PdCo<sub>2</sub>Fe (P4mm) by GGA-PBEsol => magnetic moment 1.63 μB per atom